First-principles data

According to r2SCAN-D4//ωB97X-D3(BJ), gas-phase dissociative attachment (e + Sb(CF3)Cl2 → CF3⁻ + SbCl2) (remark: not checked against measurements) has a thermochemical threshold at 0 K of 0.59 eV.
According to B2GP-PLYP-D3(BJ)//ωB97X-D3(BJ), the gas-phase dissociative ionization e⁻ + C6H6 → Ph + H⁺ + 2 e⁻ (parent molecule: benzene) (remark: this method's mean absolute error is over its lab check's limit) has a thermochemical threshold at 0 K of 18.35 eV.
At the PBE0-D3(BJ)//ωB97X-D3(BJ) level, the gas-phase dissociative ionization e⁻ + ZnEt(NEtMe) → Zn(NEtMe)⁺ + C2H5 + 2 e⁻ (remark: not checked against measurements) shows a thermochemical threshold at 0 K of 9.92 eV.
According to PBE0-D3(BJ)//ωB97X-D3(BJ), the gas-phase dissociative electron attachment e⁻ + SiMe3(OPh) → SiMe2(OPh)⁻ + CH3 (remark: not checked against measurements) has a thermochemical threshold at 0 K of 2.59 eV.
According to r2SCAN-D4//ωB97X-D3(BJ), the gas-phase dipolar dissociation e⁻ + Pt(C2H4)(CO)3 → Pt(CO)3⁻ + C2H4⁺ + e⁻ (remark: not checked against measurements) has a thermochemical threshold at 0 K of 8.98 eV.
At the PBE0-D3(BJ)//ωB97X-D3(BJ) level, the gas-phase ion-pair formation e⁻ + InCl(NMe2) → In(NMe2)⁺ + Cl⁻ + e⁻ (remark: not checked against measurements) shows a thermochemical threshold at 0 K of 5.76 eV.
According to ωB97M-V//ωB97X-D3(BJ), the gas-phase dissociative ionization e⁻ + WCp(CO)2(NO) → WCp(CO)(NO) + CO⁺ + 2 e⁻ (remark: not checked against measurements; a ground state's spin is unsure) has a thermochemical threshold at 0 K of 16.72 eV.
According to ωB97M-V//ωB97X-D3(BJ), the gas-phase dissociative electron attachment e⁻ + ZnH(vinyl) → Zn(vinyl) + H⁻ (remark: not checked against measurements) has a thermochemical threshold at 0 K of 2.68 eV.
According to B2GP-PLYP-D3(BJ)//ωB97X-D3(BJ), the electron-induced loss of a singly charged chlorine cation from gas-phase Si(SiH3)Cl2 leaving neutral Si(SiH3)Cl and 2 free electrons (remark: not checked against measurements) has a thermochemical threshold at 0 K of 16.47 eV.
At the CCSD(T)//ωB97X-D3(BJ) level, the electron-induced loss of a singly charged sulfur cation from gas-phase MoO2S leaving neutral MoO2 and 2 free electrons (remark: not checked against measurements; some of this molecule's thresholds have a large triples correction) shows a thermochemical threshold at 0 K of 14.52 eV.
According to B2GP-PLYP-D3(BJ)//ωB97X-D3(BJ), electron-impact cracking of WCl3(OH) gas to WCl2(OH)⁺ + Cl + 2e⁻ (remark: not checked against measurements; a ground state's spin is unsure) has a thermochemical threshold at 0 K of 11.40 eV.
At the ωB97M-V//ωB97X-D3(BJ) level, the gas-phase dissociative electron attachment e⁻ + TeMe(NHMe) → TeMe + NHMe⁻ (remark: not checked against measurements) shows a thermochemical threshold at 0 K of 1.51 eV.
According to r2SCAN-D4//ωB97X-D3(BJ), the gas-phase dissociative electron attachment e⁻ + GaMe2(CH2tBu) → GaMe(CH2tBu)⁻ + CH3 (remark: not checked against measurements) has a thermochemical threshold at 0 K of 1.95 eV.
At the PBE0-D3(BJ)//ωB97X-D3(BJ) level, the gas-phase dissociative ionization e⁻ + SiH3(dmp) → SiH3⁺ + dmp + 2 e⁻ (dmp: 3-dimethylaminopropyl) (remark: not checked against measurements) shows a thermochemical threshold at 0 K of 11.74 eV.
According to PBE0-D3(BJ)//ωB97X-D3(BJ), dissociative electron attachment to gas-phase SO2H2 yielding HSO2⁻ + H (remark: not checked against measurements) has a thermochemical threshold at 0 K of 0.43 eV.
At the B2GP-PLYP-D3(BJ)//ωB97X-D3(BJ) level, the gas-phase ion-pair formation e⁻ + SnEtCl3 → SnEtCl2⁺ + Cl⁻ + e⁻ (remark: not checked against measurements) shows a thermochemical threshold at 0 K of 7.83 eV.